DFT results

1. aqueous cleavage of the Si-N bond of Si(OPO(OH)2)(OH)2-NHSiH3 (a cluster model of nitride in phosphoric acid) by OH⁻ with N(CH3)4⁺, associative route in 1 M pre-associated etchant with 3 extra explicit solvent waters, an alternative to the lowest-lying route located: ωB97M-V/C-PCM//B3LYP-D4 (remark: this method missed its lab check; ωB97M-V's Si-N barriers are far below those from measured etch rates) activation free energy at 25 °C (largest rise from the reactants or any earlier minimum) 68.3 kJ/mol
2. aqueous scission of the silicon–nitrogen bond in SiF3-NHCH3 (a molecular model for SiCN) by HF in the presence of H3O⁺, extra explicit H2O: 3, etchant: 1 mol/L, preassociated, mechanism: associative: PBE0-D3(BJ)/SMD//B3LYP-D4 (remark: this method missed its lab check; ωB97M-V's Si-N barriers are far below those from measured etch rates) activation free energy at 25 °C (largest rise from the reactants or any earlier minimum) 75.1 kJ/mol, log10 of the Eyring rate constant per bond (s⁻¹) at 25 °C and 1 M preassociated etchant -0.4
3. bare RuO2(110) surface, ordered monolayer of the carboxylic acid C19H38O2 (R-COOH → RCOO* + H*, R = octadecyl, H* on a surface anion), 5.1 molecules per square nanometre, with 2 in the computational cell: optB88-vdW on rev-vdW-DF2 geometries (remark: not checked against measurements; r2SCAN+rVV10's magnetism here may be an artefact; noisy by about 0.05 eV) work function Φ of the uncoated substrate 5.75 eV
4. zincblende Si0.5Ge0.5 [F-43m], Ga_Si–H_i pair, ordered alloy, q = -1, S = 1/2, near-Cs symmetry: HSE06 (remark: this charge is never the stable one; probably depends on the cell's size) total spin population on the Ga atoms 0.01 electrons, total spin population on the Ge atoms 0.38 electrons, total spin population on the H atoms 0.05 electrons, total spin population on the Si atoms 0.56 electrons
5. amorphous Ga-Zn-O with Ga:Zn = 1:1, O atom (bonded to 2 Ga and 2 Zn; 3.21 Å from the defect) at an O vacancy (charge +2; the missing O was bonded to 1 Ga and 2 Zn; nearest metals Ga at 2.3 Å, Zn at 2.4 Å, Zn at 2.9 Å, Ga at 2.9 Å and Ga at 3.1 Å): r²SCAN (remark: such values missed their lab check; a learned potential made the glass) ¹⁷O C_Q 3.37 MHz, quadrupolar asymmetry parameter ηQ 0.76
6. ordered ZnSe0.25S0.75 [P-43m], Cr_Zn defect, ordered alloy, chemical potentials referenced to the elemental phases: r²SCAN with HSE06 band edges (remark: not checked against measurements) formation energy (EF = Eg/2) 1.05 eV, equilibrium charge state for a mid-gap Fermi level 0.00 e
7. GeSe2 (amorphous), reaction Ge-Se + H2O → Ge-OH + H-Se of one molecule with one Ge-Se bond, at one 2.4 Å bond picked for a low product, with the attacked Ge bonded to 4 Se, and the leaving Se to 1 Se and 1 Ge at an angle of 108° to the bond: r²SCAN+rVV10 (remark: barely checked against measurements; a learned potential made the glass; probably about 0.2 eV too low, to judge by coupled cluster on molecules; a higher saddle may lie on the way) TS energy (relative to the isolated molecule and bare glass) 0.78 eV, E_act with respect to the molecule's most favorable state next to the bond 0.99 eV
8. dehydrated a-SiO2 (strained, exposed Si sites, 1.4 free OH nm⁻²), surface Si atom (bonded to 4 O, and to N of the adsorbate; 1.0 Å below the adsorbate-free surface's top heavy atom) beside intact adsorbed Zr(NMe2)4, adsorption density 0.69 nm⁻²: r²SCAN+rVV10 (remark: one small patch, and a learned potential made the glass; the surface is metastable, as it has a lower form) shortest Si–O bond length 1.67 angstrom, max. Si-O bond distance 1.79 angstrom, d(Si–N_ads) 1.87 angstrom
9. SiMe3(NHSiMe3) adsorbed on Si(100)-(2×1), with one F on each dimer atom, coverage 0.85 per nm², intact: r²SCAN+rVV10 (remark: not checked against measurements) Ead (negative values indicate attraction to the surface) -0.48 eV
10. wurtzite-type GaN with beryllium substituted on 25% and germanium on 25% of the cation sites, zero external stress, random alloy modelled by one Ga24Be12Ge12N48 SQS: HSE06 (remark: the same calculation in r2SCAN+rVV10 missed its lab check) electronic dielectric constant in the basal plane 5.01, high-frequency relative permittivity ε∞ along c 5.15
11. ordered Hf0.5Zr0.5O2 [Pc], La_Hf–Y_Hf pair, polar orthorhombic phase, Hf and Zr in alternate (001) planes, charge -1, spin 1/2, about C1 symmetry, nucleus: La with 8 O at 2.29 to 2.98 Å, part of the defect, 2.29 Å from the atom with the most spin: PBEsol on HSE06 geometries (remark: this charge is never the stable one) spin density integrated over the atom's Voronoi cell 0.038 electrons
12. breaking of the Si-O bond of SiF2-O by H3PO4 under aqueous conditions in strained SiO2 modeled as the cyclic cluster SiF2O(SiH2O)2, 1 M etchant, 3 more waters treated explicitly, associative channel: r²SCAN-D4/SMD//B3LYP-D4 (remark: this method missed its lab check) relative free energy ΔG of the adduct IM1 at 25 °C (separated reactants taken as zero) 25.9 kJ/mol